First-principles data

compound  symmetry  system  functional  calculated band gap [eV]
cubic Ti2AlS4  Fd-3m  9 GPa  DFT (PBEsol)  0.00